{"formula": "near-interface Ge dangling bond with two Si and one Ge back-bonds at SiO2 on strain-relaxed Si0.5Ge0.5(001)", "case": "1.4 Å into the Si0.5Ge0.5 from interface 1, total charge +1, reaction: Ge-H + H on an anion → bare Ge + H2", "xc": "HISS", "remark": "one path at one site in one model; the same calculation in HSE06 missed its lab check", "energy of the transition state measured from the separated neutral dangling bond, H2 gas molecule and hole at the top of the Si0.5Ge0.5 valence band [eV]": 0.41, "energy of the final state with respect to the bare neutral dangling bond, a free H2 molecule and a hole at the Si0.5Ge0.5 valence band maximum [eV]": -0.02}